First-principles data

r2SCAN+rVV10 gives ZrO(OH)2·6H2O in P2/m a lowest optical vibration of -60 cm⁻¹ and a highest vibration at Γ, with the longitudinal shift of 3804 cm⁻¹.
DFT (r2SCAN) predicts that LaCo2B2N in I4/mmm has a volume of 11.0 Å³/atom.
r2SCAN+rVV10 predicts that KNa2BP2 in P21/c has a volume of 24.4 Å³/atom.
rev-vdW-DF2 gives MoTe4I in P-1 a net moment of 0.00 μB/atom.
DFT (r2SCAN) predicts that fluorite-type AuIn2 has a resistivity at 300 K of a square wire 8 nm wide in r2SCAN of 19.5 μΩ cm.
r2SCAN+rVV10, from the Fermi surface gives Nb9Pd in Cmmm a mean plasma frequency of 6.32 eV.
DFT (r2SCAN) predicts that Y4Pb3Si in Amm2 has a density of 7.65 g/cm³, an energy above competing phases of 60 meV/atom and a states at Fermi level of 0.54 per eV per atom.
hybrid DFT (HSE06) predicts that KSr2Ta3O10 in Amm2 has a calculated band gap of 3.57 eV.
G₀W₀@r2SCAN (with r2SCAN's spin-orbit coupling added) predicts that KIBr4 in I4/mcm has a calculated least direct gap by G0W0 with spin-orbit coupling of 3.27 eV and a calculated excess of the least direct gap over the band gap by G0W0 with spin-orbit coupling of 0.02 eV.
DFT (r2SCAN) gives KGaAl in P4/nmm a volume of 26.9 Å³/atom.
DFT (r2SCAN) gives ScZrZn2 in Fm-3m an energy of formation of -0.34 eV/atom.
r2SCAN+rVV10 gives TlCrSn2Se6 in C2/m an electron mass in the lightest direction of 0.32 mₑ, an electron mass in the heaviest direction of 0.90 mₑ, a density-of-states mass of the electrons of 0.51 mₑ, an electrons' distance to the next band at their edge of 0.84 eV, an electrons' least distance to the next band, among the states near their edge of 0.35 eV and a hole mass in the lightest direction of 0.21 mₑ.
r2SCAN, from the optical spectrum predicts that K3Na2Hg3 in P6_3/mcm has a plasma energy of the free electrons of 2.94 eV.
DFT (r2SCAN) predicts that TiNi2Si2 in I4/mmm has an energy of formation of -0.65 eV/atom.
r2SCAN+rVV10 gives Ag3In3Te4I4 in P-4 a density of 5.51 g/cm³, an energy above competing phases of 1 meV/atom and a cohesive energy of 2.78 eV/atom.
r2SCAN+rVV10 predicts that NaPb2SbS4 in Cm has a density of 5.54 g/cm³, an energy above competing phases of 13 meV/atom and a cohesive energy of 3.53 eV/atom.